Calculated properties

Crystal	Space group	Case	Method	Remark	ΔE_sub [eV]
Rb2SrCdAs2	P-4m2	Ga substituting for Cd, 1 in 4	r²SCAN	-	0.83
Sb4SeTe5	R3m	S substituting for Se, 1 in 4	r2SCAN+D3(BJ)	-	0.06
MnFeSi4	#123	silicon-site germanium (next to 4 Mn and 1 Si), 1 of 36 replaced	HSE	doubtful: it includes the strain energy of another functional's geometry	0.31
Y2Zr2O7	#12	oxygen-site fluorine (4-fold site), 1 of 21 replaced	DFT-LDA	doubtful: it includes the strain energy of another functional's geometry	2.01
Pt9Pd2Au	P4/mmm	Ni substituting for Pt (site 3 of 4), 1 in 36	GGA-PBEsol	-	0.09
MgB7	Imma	Y substituting for Mg (12-fold site), 1 in 4	GGA-PBEsol	-	0.73
chalcopyrite MgSiP2	I-42d	Sc substituting for Mg, 1 in 16	GGA-PBEsol	-	0.15
Ca2Nb3O8	#12	niobium-site antimony (site 2 of 2), 1 of 6 replaced	MACE-MPA-0 (machine-learned potential)	-	3.31
ZrPdAs	#194	palladium-site gold, 1 of 12 replaced	r2SCAN+rVV10	-	1.20
K2ZnGe2O6	C2221	Al substituting for Zn, 1 in 4	HSE	doubtful: it includes the strain energy of another functional's geometry	-1.79
D024 TiPd3	#194	titanium-site molybdenum (site 2 of 2), 1 of 12 replaced	GGA-PBEsol	-	3.08
CdZn4S4Se	#119	selenium-site phosphorus, 1 of 5 replaced	optPBE-vdW	doubtful: it includes the strain energy of another functional's geometry	1.99
Hf4SbAs2P	P-6m2	Bi substituting for Sb, 1 in 4	r²SCAN	-	0.83
stishovite (SiO2)	P42/mnm	Se substituting for Si, 1 in 8	PET-OMat-S+D3(BJ) (machine-learned potential)	-	8.52
L10 AuCu	-	gold-site lutetium, 1 of 16 replaced	SevenNet-0 (machine-learned potential)	-	-1.31
Zn2SiO4-V	Imma	Ge substituting for Si, 1 in 4	r2SCAN+rVV10	-	3.35